| Formula | Symmetry | Case | Functional | Remark | Result |
|---|---|---|---|---|---|
| bare Ge(100) p(2×2) surface with tilted dimers | - | N atom (in C6H18HfN3; bonded to 2 C and Hf, and to Ge of the surface) of the adsorbed product of the step Hf(NMe2)3* → Hf(NMe2)2* + NMe2* (earlier: Hf(NMe2)4 dissociates at its bond to NMe2), adsorbed at an areal density of 0.78/nm² | r2SCAN ΔSCF on r2SCAN+rVV10 geometries | not checked against measurements; the product may have lower forms | core-level shift (CLS) of N 1s referenced to the N atom with 2 C and one Hf as nearest neighbors in an isolated Hf(NMe2)4 molecule 1.31 eV; initial-state N 1s CLS vs N bonded to 2 C and Hf in Hf(NMe2)4(g) 3.42 eV; screening contribution ΔE_scr to the N 1s XPS shift from N with 2 C and one Hf as nearest neighbours in Hf(NMe2)4 vapour -2.11 eV |
| H interstitial near the amorphous La2O3/amorphous HfO2 interface | - | 2.6 Å into the amorphous HfO2 from interface 1, bonded to 1 O in charge +1 and to 1 Hf + 2 La in charge -1, EF at the VBM of amorphous La2O3, vs. H2 molecules | DFT-HSE06 | one site in one model; the H stays a proton, with its electrons on the stack's own atoms; a charge may be bound only by the small cell; not checked against measurements | E_f (q = 0) 1.71 eV |
| aminated monoclinic HfO2(001), with 3.8 bridging NH2 and 3.8 bridging OH per nm² | - | reaction N-H* + MoO2Cl2 → N-MoO2Cl* + HCl (first ligand exchange), 1.06 nm² cell | r2SCAN+rVV10 | this method missed its lab check on barriers; a higher saddle may lie on the way; a lower path may exist; the path ends above the lowest product, and the step's own rise may be far lower | overall kinetic barrier for reaction and desorption (largest cumulative climb between any state and a later one) 2.11 eV |
| amorphous AlF3 | - | reaction Al* + 3 F* + CO(g) → Al vacancy + AlF3(CO)(g) at a top Al atom (originally bonded to 5 F), lateral cell area of 1.39 nm² | r2SCAN+rVV10 | not checked against measurements; one site of one small amorphous model | ΔE_overall per atom removed 3.65 eV |
| Mg diffusion along the Σ3 (111)[1-10] symmetric tilt grain boundary in bcc Mo | - | - | RPBE | the same calculation in r2SCAN missed its lab check | activation energy Q for diffusion parallel to [1-10], incl. any defect formation 2.52 eV; activation energy Q for diffusion parallel to [11-2], incl. any defect formation 2.52 eV; activation energy difference relative to bulk diffusion, along the easiest direction -1.34 eV; ΔQ + E_seg for the direction of lowest activation energy, with ΔQ = Qgb − Q_bulk -1.90 eV |
| amorphous InGaZnO4 with 6.9 OH per nm² | - | band of the antisymmetric Zr-O stretch of OH bonded to In and Zr (mixed with the bend of OH bonded to In and Zr; one mode per cell) at the reacting site after the step O-ZrCl3* + H2O → O-ZrCl2(OH)* + HCl (earlier: ZrCl4 binds at O-H and loses Cl as HCl), 1.2 nm² cell | DFT-PBEsol | not checked against measurements; one small patch, and a learned potential made the glass; other bonds also changed, which the equation doesn't show; the product may have lower forms; rough, from few k-points | infrared band strength per cell, summed over the two in-plane axes 31 km/mol |
| cubic SiC (3C, F-43m) with 6.25% of the carbon atoms replaced by selenium (3.0×10²¹ cm⁻³) | - | periodic neutral impurities, r2SCAN lattice of the undoped host, spin-orbit coupling neglected | LAK on r2SCAN geometries | the same calculation in HSE06 missed its lab check | optical m* for n-type carriers 0.451 m_0; bare free-carrier plasmon energy 4.30 eV |
| initially bare NbN(100), after adsorbing 1.3 H per nm² | - | removal of one surface atom as NbH(g), 0.78 nm² cell | rev-vdW-DF2//r2SCAN+rVV10 | not checked against measurements; an upper bound | lowest-energy removal cost among the sites examined, any ligands taken off the surface 8.86 eV |
| MoSi2 (moly disilicide) | I4/mmm, no. 139 | boron at an interstitial site, ground-state configuration, B adjacent to 4 Si and 4 Mo, for B2H6 reacting to give dissolved B and free H2 | DFT-r2SCAN | not checked against measurements | E_sol (no ZPE) 2.21 eV; E_sol (with ZPE) 1.89 eV |
| vacuum-separated Hf0.5Zr0.5O2 (001) slab containing 6 cation layers and constructed from the monoclinic structure (space group P21/c) | - | Hf and Zr in alternate planes, 2×1 cell, bare, doped with 1 La for Hf and 1 F for O per 53 Å² cell, dopants in the middle layers | PBEsol on r2SCAN+rVV10 geometries | not checked against measurements | E_sol(La), hexagonal La2O3 and HF consumed, monoclinic HfO2 and H2O released -0.444 eV per La |
| a 5-atom Bi cluster on Pt(111) | - | lowest form found, unreacted with the surface | r2SCAN+rVV10 | this method missed its lab check; a larger cell may hold a lower, longer shape; the program warned about an electronic state | energy gain per atom on clustering of isolated adatoms (positive if clustering is favorable) -0.46 eV; reaction energy for cluster(N) → cluster(N−1) + isolated adatom, all adsorbed -0.89 eV; binding energy per atom relative to free atoms (positive = bound) 4.15 eV; fragmentation energy into adsorbed clusters of 3 and 2 atoms -0.83 eV |
| freestanding (100)-oriented HfO2 thin film 6 cation layers thick, cut from the ferroelectric orthorhombic Pca2_1 phase | - | polar axis [001], bare (1×2) slab, 1 Ba on Hf sites and 1 oxygen vacancy per 51 Å², dopants in the 2nd cation layer | PBEsol on r2SCAN+rVV10 geometries | the same calculation in r2SCAN+rVV10 missed its lab check; includes a lasting rearrangement of the host | barium segregation energy from the film interior, negative if favorable -0.813 eV per Ba |
| gas-phase dissociation Pt(CO)2(py)⁺ → Pt(CO)(py)⁺ + CO | - | py: pyridine | ωB97M-V//ωB97X-D3(BJ) | not checked against measurements; far from the other functionals | dissociation energy at 0 K 0.91 eV |
| wurtzite gallium(III) nitride | P63mc, no. 186 | defect pair of a calcium dopant on a gallium site and a magnesium dopant on a gallium site, charge -1, spin 1/2, about Cs symmetry, nucleus: Ga with 4 N at 1.94 to 1.95 Å, 3.35 Å from the atom with the most spin | r2SCAN on HSE06 geometries | - | CQ(⁶⁹Ga) 3.91 MHz; Voronoi spin population of the atom -0.002 electrons |
| wurtzite aluminium nitride | P63mc, no. 186 | tantalum dopant on an aluminum site, net spin moment: 1 μB for charge +1, 2 μB for charge 0 | DD-r2SCAN | - | (+/0) thermodynamic transition level above the valence band edge 4.50 eV; (+/0) thermodynamic transition level below the conduction band edge 2.14 eV |
| amorphous In-Ga oxide (In:Ga = 2:1) | - | O atom (bonded to 2 In and 2 Ga; 2.84 Å from the defect) at an O vacancy holding one H (charge -1; as H on metal; the missing O was bonded to 3 In and 1 Ga; nearest metals In at 1.9 Å, Ga at 2.1 Å, In at 2.1 Å, In at 2.6 Å and In at 3.3 Å) | DFT-r2SCAN | not checked against measurements; a learned potential made the glass; the structure isn't a minimum in HSE06; it may ionize in a larger cell; metals trap two of the electrons, and in HSE06 such forms are almost never as stable as charge +1; without the cell's charged background, about 0.2 eV higher per unit of positive charge; with the core hole its sign may differ | O 1s BE shift (initial state only) vs. mean O BE of the defect-free film 0.65 eV; initial-state ΔBE(O 1s) vs. the same atom without the defect -0.24 eV |
| Ir(111), with a quarter layer of O in fcc hollows (2×2) | - | O atom (bonded to C; one of 2 alike) of intact adsorbed CoCp(CO)2, coverage 0.98 per nm² | r2SCAN on r2SCAN+rVV10 geometries | at best metastable, as a reacted form is lower; a bond of the surface opens | initial-state Bader charge of O (no core hole) -1.14 e; Bader charge on core-ionised O, counting the hole's positive charge -0.73 e; gain in QTAIM electron population of the adsorbate due to the core hole (exaggerates the charge transfer) 0.86; difference between the highest and lowest initial-state O 1s shifts of like atoms 0.10 eV |
| amorphous ternary oxide containing indium and zinc in a mole ratio of 5 to 1 | - | In atom (bonded to 6 O; 2.94 Å from the defect) at interstitial H (charge -1; as H on metal; nearest metals In at 1.8 Å, Zn at 1.9 Å, In at 2.8 Å, Zn at 2.9 Å and In at 2.9 Å) | DFT-r2SCAN | not checked against measurements; a learned potential made the glass; usually not the lowest form at this charge; without the cell's charged background, about 0.2 eV higher per unit of positive charge; with the core hole its sign may differ | In 1s BE shift (initial state only) vs. mean In BE of the defect-free film -0.13 eV; initial-state ΔBE(In 1s) vs. the same atom without the defect -0.21 eV |
| unpassivated TiN(100) surface | - | reaction TiCl3* → TiCl2* + Cl* (further dissociation; following TiCl4 → TiCl3* + Cl*; the grafted Ti is bonded to one N of the surface), 1.16 nm² slab cell | r2SCAN+rVV10 | not checked against measurements | activation barrier 1.06 eV; backward reaction barrier 0.16 eV |
| YAG (yttrium aluminum garnet) | - | rhodium dopant on an yttrium site, atoms exchanged with reservoirs of the pure elements | DFT-HSE06 | a hybrid suits this metal reservoir poorly; not checked against measurements | energy of defect formation with the Fermi level at the gap centre 9.29 eV; stable charge state q at midgap EF -1 e; ΔEf(q = +2) with the Fermi energy at the VBM 7.25 eV; ΔEf(q = +1) with the Fermi energy at the VBM 7.79 eV; ΔEf(q = 0) with the Fermi energy at the VBM 9.59 eV; ΔEf(q = -1) with the Fermi energy at the VBM 12.43 eV |
| amorphous SiO2 with 4.1 OH per nm² | - | band of the Si-O stretch of O bonded to Mo and Si (mixed with the antisymmetric Mo-O stretch of O bonded to Mo and Si; one mode per cell) at the reacting site after the step O-H* + O-MoOCl3* → (O)2MoOCl2* + HCl (earlier: MoOCl4 binds at O-H and loses Cl as HCl), 1.5 nm² cell | r2SCAN+rVV10 | such values missed their lab check in r2SCAN+rVV10; one small patch, and a learned potential made the glass; the product may have lower forms | ω_harm 912 1/cm; ν̃_harm with H replaced by ²H 905 1/cm |
| gas-phase ligand exchange Ir(hfac)(CO)2 + Si2H6 → IrH(CO)2 + CF3C(O)CHC(CF3)OSiH2SiH3 | - | hfac: hexafluoroacetylacetonate | ωB97M-V//ωB97X-D3(BJ) | not checked against measurements; DFT didn't confirm the whole path; part of the path wasn't followed, so the barrier may be higher | singlet TS enthalpy at 298 K with respect to the isolated reactants (step 1 of 2) 51.4 kJ/mol |
| Cu(110) (clean surface) | - | surface Cu atom (bonded to H and 7 Cu; 0.1 Å above the adsorbate-free surface's top heavy atom) beside the adsorbed product of the step SiH4 → SiH3* + H*, adsorbed at an areal density of 0.93/nm² | PBEsol ΔSCF on r2SCAN+rVV10 geometries | its lab check passed, but had no case like this; the product may have lower forms | EB(Cu 2p3/2) (EF = 0, calibrated to one experimental line) 932.60 eV; XPS chemical shift of Cu 2p3/2 from the substrate component -0.21 eV |
| α-aluminium oxide | - | defect pair of a zinc dopant on an aluminum site and a zinc dopant on an aluminum site, q = 0, S = 1, ~Ci | DFT-HSE06 | HSE06, which gave the structure, may spread the hole too far | N↑ − N↓ summed over all Al atoms -0.03 electrons; N↑ − N↓ summed over all O atoms 1.90 electrons; N↑ − N↓ summed over all Zn atoms 0.13 electrons |
| MgO (magnesia) | Fm-3m, no. 225 | potassium dopant on a magnesium site | DD-RSH-CAM | a further charge may be stable; this method missed its lab check | highest stable charge q 1 e |
| β-Si3N4(0001) with 6.0 NH2 and 6.0 NH per nm², then modified (NH2 replaced by Br: 0.7 per nm²) | - | recoil ejection of Br from the surface, kick along the outward normal to the Br atom, which has 1 Br-Si bond to the surface and lies 0.28 Å below the highest atom, 1.50 nm² cell at 0 K | DFT-r2SCAN | - | Br–Si bond length to the surface before the recoil 2.29 Å; Bader partial charge on the recoil bromine atom before it is kicked -0.73 e; pre-recoil average Bader net charge of the silicon atoms bonded to it 2.97 e |
| Ir_i in amorphous TiO2 | - | charge: +1, configurational average over supercells | DFT-r2SCAN | not checked against measurements; a learned potential made the glass | migration energy barrier to a distance of 10 Å, referenced to the lowest site 2.51 eV |
| monoclinic zirconium oxide | P21/c, no. 14 | defect pair of an yttrium dopant on a zirconium site and a missing oxygen atom, charge 0, spin 1/2, on the O site with 3 Zr at a mean 2.09 Å, about C1 symmetry, nucleus: O with 3 Zr at 2.05 to 2.20 Å, 3.77 Å from the atom with the most spin | DFT-HSE06 | - | Np↑ − Np↓ in the atom's PAW sphere 0.004 electrons |
| h-boron nitride | - | defect pair of a boron-on-nitrogen antisite and a boron-on-nitrogen antisite, at the measured lattice, charge +1, spin 1/2, about Cs symmetry, nucleus: N with 3 B at 1.33 to 1.44 Å, 2.73 Å from the atom with the most spin | PBEsol on HSE06 geometries | - | a_iso(¹⁴N) 1.34 MHz; nitrogen-14 anisotropic hyperfine parameter (A∥ − a)/2 4.77 MHz; quadrupolar coupling constant CQ for nitrogen-14 -1.26 MHz; Voronoi spin population of the atom 0.087 electrons |
| amorphous In-Ga-Zn-O (In:Ga:Zn = 1:2:1) | - | Ga atom (bonded to 4 O; 2.73 Å from the defect) at interstitial H (charge +1; as a hydroxyl; nearest metals Ga at 2.4 Å, Zn at 2.6 Å, Ga at 2.7 Å, Ga at 3.3 Å and In at 3.4 Å) | HSE06 on r2SCAN geometries | such values missed their lab check; a learned potential made the glass | quadrupole interaction constant C_Q of the ⁷¹Ga nucleus 9.5 MHz |
| ordered AlSb0.75As0.25 | P-43m, no. 215 | calcium dopant on an aluminum site, ordered phase of the alloy | r2SCAN+rVV10 | - | Ca–As nearest-neighbour bond length for charge 0 2.76 Å; off-center displacement of Ca (charge state 0) 0.66 Å; Ca–As nearest-neighbour bond length for charge -1 2.77 Å; off-center displacement of Ca (charge state -1) 0.36 Å |
| gaseous Mn(EtCp)(OH) | - | name: (ethylcyclopentadienyl)(hydroxo)manganese | PBE0-D3(BJ)//ωB97X-D3(BJ) | not checked against measurements | VIE 7.62 eV; adiabatic ionization energy (AIE) 7.31 eV; EA_v 0.05 eV; adiabatic electron affinity (EA_a) 0.27 eV; vertical detachment energy (VDE) of the anion 0.53 eV |